r²SCAN gives a neutral V_Pt center in TbPt2Al (P63/mmc) (Pt-rich limit) a defect formation energy of 2.2 eV.
r²SCAN predicts that a neutral V_Al center in ScAlO3 perovskite (Pnma) (Al-rich limit) has a defect formation energy of 13.1 eV.
r²SCAN gives a neutral V_Sc center in ScMoO4 (Pbcn) (Sc-rich limit) a defect formation energy of 6.9 eV.
r2SCAN+rVV10 predicts that a neutral V_Sb center in YSb3Te6 (P21/m) (Sb-rich limit) has a defect formation energy of 0.6 eV.